Task: estimate the r²SCAN result for Ag4TeSe5 in I4/m.
Answer: a-axis length 8.860 Å and c-axis length 5.566 Å

Task: estimate the HSE result for the point defect Al_Ga (8-fold site) in Y2Pt4NiGa3 in C222 (1 out of 9).
Answer: D(E) averaged from about 0.4 eV below to about 0.4 eV above EF 0.390 states/eV per atom

Task: estimate the HSE12s+SOC result for CaPdAuAl2 in Fmm2.
Answer: D(E) averaged from about 0.4 eV below to about 0.4 eV above EF 0.414 states/eV per atom

Task: estimate the DFT-LDA result for the (11-20) facet of BeZn2SeTe2 in P3m1 (6.1-Å-thick slab).
Answer: CBM depth below vacuum 3.76 eV

Q: What does HSE give for Np4S3O in Pm-3m?
A: The total magnetic moment per atom is 2.15 Bohr magnetons per atom.

Q: What does MACE-MPA-0 (machine-learned potential) give for HfVO4 in C2/m?
A: The polycrystalline shear modulus in the Voigt-Reuss-Hill approximation is 47.02 GPa, the E_Hill is 126.5 GPa, the VRH Poisson's ratio is 0.345, the longitudinal wave speed cL in a polycrystal is 5.732 km s⁻¹, the aggregate shear-wave velocity VS is 2.788 km s⁻¹ and the θD^el is 392.4 K.

Q: What does r²SCAN give for a neutral As vacancy (site 1 of 5) in In4Ga3P2As5 in R3m (42-atom cell)?
A: The average outward relaxation of the first-neighbor shell around the defect is -0.258 Å and the largest displacement magnitude among host-lattice atoms is 0.458 Å.

Task: estimate the HSE result for a (11-20) surface slab of In4P3Sb (approx. thickness: 11 Å, orientation: {110} (parent cubic basis)).
Answer: CBM depth below vacuum 3.92 eV

Q: What does HSE give for the (11-20) facet of RbZnP in P-6m2 (8.1-Å-thick slab)?
A: The mean nearest-neighbor separation is 2.598 Å, the extent of the slab's atomic coordinates along the surface normal is 7.412 Å and the minimum distance between any two atoms is 2.201 Å.

Q: What does rSCAN give for the (10-10) facet of Cs2Sb2Al2O7 in P-3m1 (9.9-Å-thick slab) (remark: doubtful: it includes the strain energy of another functional's geometry)?
A: The surface energy is 1.09 J/m^2.

Q: What does r²SCAN give for Ir4Cu in I4/m?
A: The D(E) averaged from about 0.4 eV below to about 0.4 eV above EF is 0.877 states/eV per atom.

Q: What does GGA-PBEsol give for Ti6NO in P-31c?
A: The D(E) averaged from about 0.4 eV below to about 0.4 eV above EF is 0.740 states/eV per atom, the polycrystalline shear modulus in the Voigt-Reuss-Hill approximation is 94.12 GPa, the E_Hill is 236.7 GPa, the single-crystal elastic constant C11 is 282.7 GPa, the single-crystal elastic constant C12 is 98.73 GPa and the single-crystal elastic constant C13 is 92.38 GPa.

Q: What does r²SCAN give for the point defect V_Y⁰ in YFeB in P4/nmm (calculated in a cell of 24 atoms)?
A: The D(E) averaged from about 0.4 eV below to about 0.4 eV above EF is 0.722 states/eV per atom, the electron spin polarization in an energy window around EF is -31.58 %, the total magnetization of the cell is 8.118 Bohr magnetons and the maximum spin magnetic moment on a single atom is 1.333 Bohr magnetons.

Q: What does r²SCAN give for the point defect Ga_Zn (next to 4 Ta and 8 Zn) in TaZn3 in P4/mmm (1 out of 24)?
A: The D(E) averaged from about 0.4 eV below to about 0.4 eV above EF is 0.257 states/eV per atom.

Q: What does HSE give for Al substituting for Hg in HgAs2 in P-3m1 (11.1% Al)?
A: The computed HOMO-LUMO energy gap ΔEHL is 0.000 eV.

Task: estimate the r²SCAN result for the (110) facet of TiFe2Rh in F-43m (8.3-Å-thick slab) (remark: doubtful).
Answer: computed VBM–CBM gap 0.00 eV

Q: What does GGA-PBEsol give for PdNi2InSb in P3m1?
A: The computed VBM–CBM gap is 0.00 eV.

Task: estimate the HSE result for a (110) surface slab of Ti6C5 (about 9 Å thick, with zirconium in place of the outermost titanium).
Answer: WF 2.21 eV

Q: What does DFT-LDA give for the (110) facet of NbN (niobium nitride) in I4_1md (7.1-Å-thick slab)?
A: The CBM depth below vacuum is 3.04 eV.

Task: estimate the GGA-PBEsol result for the point defect V_Na⁰ in NaAgO in Cmme (24-site supercell, all Δμ = 0 relative to the elemental phases).
Answer: defect formation energy 2.41 eV

Task: estimate the PET-MAD-S 1.6 (machine-learned potential) result for the point defect Ag_Mg in Ca2MgZn4Ge3 in P-4m2 (1 out of 4).
Answer: substitutional energy 0.12 eV

Task: estimate the r²SCAN result for Mg3HgTeSe3 in R3m.
Answer: K0 46 GPa

Q: What does DFT-LDA give for the (11-20) surface of Co2PdNi in P-6m2 (7.7 Å film)?
A: The D(E) averaged from about 0.2 eV below to about 0.2 eV above EF is 1.297 states/eV per atom, the electron spin polarization in an energy window around EF is -78.82 % and the maximum spin magnetic moment on a single atom is 1.888 Bohr magnetons.

Q: What does PBEsol+SOC give for Cu substituting for Mg in wolframite-type MgWO4 in P2/c (25% Cu)?
A: The computed HOMO-LUMO energy gap ΔEHL is 0.000 eV.

Task: estimate the M06-2X result for the point defect Te_Se (site 3 of 4) in GeSb4Se7 in P-3m1 (1 out of 28) (remark: doubtful).
Answer: computed largest energy gap near the Fermi level 2.340 eV and computed HOMO-LUMO energy gap ΔEHL 2.340 eV

Q: What does GGA-PBEsol give for a (101) surface slab of Mg3Zr4 (approx. thickness: 9 Å, orientation: {771} (parent cubic basis))?
A: The a-axis length is 3.040 Å, the unit-cell edge length b is 33.89 Å, the mean nearest-neighbor separation is 2.963 Å and the geometric thickness (center to center of the outermost atoms) is 8.139 Å.

Q: What does HISS give for the (10-10) surface of InGaO2 in R-3m (3.5 Å film)?
A: The surface energy is 1.24 J/m^2.

Task: estimate the PET-OMAD-S (machine-learned potential) result for the (11-20) facet of KAuCl2 in P6_3/mmc (9.9-Å-thick slab).
Answer: surface energy 0.08 J/m^2

Q: What does HSE give for Sr9CaSi6 in C2/m?
A: The D(E) averaged from about 0.4 eV below to about 0.4 eV above EF is 0.370 states/eV per atom.

Q: What does r2SCAN+rVV10 give for Sr2MnTeO6 in I4/m (remark: not the ground state)?
A: The ΔHf is -2.40 eV/atom.

Task: estimate the HSE result for the point defect F_O (site 2 of 2) in 9R-barium ruthenate in R-3m (1 out of 18) (remark: doubtful: the cells may differ in a second way, such as a distortion that only some of them made, so their differences needn't come from the stated change).
Answer: substitutional energy -1.70 eV

Task: estimate the GGA-PBEsol result for the (11-20) facet of SrIrCuZn in R3m (6.4-Å-thick slab).
Answer: surface energy 1.20 J/m^2